Calculated properties

- reaction (CH3)2NNH2* → N(CH3)2* + NH2* on Ir(111) precovered with 1.9 (MeCp) per nm², periodic surface cell of 1.61 square nanometres: optB88-vdW//rev-vdW-DF2 (remark: the same calculation in rev-vdW-DF2 missed its lab check on clean surfaces' barriers; any barrier to entering the layer is left out) apparent activation energy relative to the gas-phase reactant -1.14 eV